First-principles data

DFT (r2SCAN) run on S substitution for Si at the (103)[010] symmetric tilt GB in C11b-type WSi₂, one solute atom per 1.00 nm² (remark: not checked against measurements) finished: E_seg at the most stable segregation site, relative to a substitutional site in bulk WSi₂ (negative if bound) = -0.83 eV
RPBE run on Cl replacing Si at the coincidence heterointerface of the tetragonal polymorph of WSi₂, (110) face, and the N-terminated (111) face of TiN, one solute atom per 0.71 nm², matched at 4:9 surface cells, rotated by 0.2°, TiN strained by 1.2% and 0.4% (remark: not checked against measurements; an idealized interface, with no sites tried inside the TiN) finished: E_seg at the most stable segregation site, relative to a substitutional site in bulk WSi₂ (negative if bound) = -2.78 eV